Simulation summary

* WAg2Ni2 [C2/m]: AM05 (remark: doubtful: it includes the strain energy of another functional's geometry) formation energy per atom 0.3 eV atom⁻¹
* V5WRu4 [P4/mmm]: r²SCAN formation energy per atom -0.3 eV atom⁻¹
* NbPt2Se5Te [P3m1]: rVV10 formation energy per atom -0.4 eV atom⁻¹
* HfCuSi [P6_3/mmc]: GGA-PBEsol formation energy per atom -0.6 eV atom⁻¹
* K2MgZrSe3S [P1]: SCAN (remark: doubtful: it includes the strain energy of another functional's geometry) formation energy per atom -1.6 eV atom⁻¹
* Y5Si2O12 [C2/m]: r²SCAN formation energy per atom -3.5 eV atom⁻¹
* CoMnNi4 [Pm]: HSE (remark: doubtful: it includes the strain energy of another functional's geometry) formation energy per atom -0.1 eV atom⁻¹
* CuGe2SeTe2 [Imm2]: GGA-PBEsol (remark: doubtful: it relaxed to a cell whose proportions differ from the given one's by over 8%) formation energy per atom -0.1 eV atom⁻¹
* LaRhZn [P-62m]: GGA-PBEsol formation energy per atom -0.6 eV atom⁻¹
* Cs4TaNb3N8 [P-4]: LDA (remark: doubtful: it includes the strain energy of another functional's geometry) formation energy per atom -1.1 eV atom⁻¹
* Pb2SeS3 [Pmc2_1]: r²SCAN formation energy per atom -0.4 eV atom⁻¹
* Hf3AuN [Pm-3m]: r²SCAN formation energy per atom -1.0 eV atom⁻¹